At the r²SCAN on HSE06 geometries level, an Y substitutional on Hf neighboring Cu in an interstitial position in monoclinic hafnium dioxide (charge +1, spin 1/2, about C1 symmetry, nucleus: Cu with 4 O at 1.90 to 1.92 Å and 2 Hf at 2.55 Å, part of the defect and with the most spin) (remark: transition-metal guests' couplings missed their lab check; much of the isotropic part may be the PAW potential's error; the orbital term is left out, and may be large) shows an isotropic ⁶³Cu hyperfine coupling a of -355 MHz.